Computed values

HSE run on BN [F-43m], Ti on B's site, charge -1, spin 1, about Td symmetry, nucleus: N with 4 B at 1.53 to 1.57 Å, 4.0 Å from the atom with the most spin, mean of 12 alike finished: smallest-magnitude principal value of the ¹⁴N hyperfine tensor = 0.96 MHz, nitrogen-14 hyperfine interaction tensor eigenvalue with the middle absolute value = 0.99 MHz, largest-magnitude principal component of the nitrogen-14 hyperfine interaction = 1.34 MHz, core contribution to A_iso(¹⁴N) = -0.02 MHz
HSE run on wurtzite GaN [P63mc], K on Ga's site, charge 0, spin 1, about Cs symmetry, nucleus: N with 3 Ga at 1.94 to 1.96 Å and 1 K at 2.35 Å, with the most spin, mean of 2 alike finished: smallest-magnitude principal value of the ¹⁴N hyperfine tensor = -4.10 MHz, nitrogen-14 hyperfine interaction tensor eigenvalue with the middle absolute value = -4.15 MHz, largest-magnitude principal component of the nitrogen-14 hyperfine interaction = 54.9 MHz, core contribution to A_iso(¹⁴N) = -20.1 MHz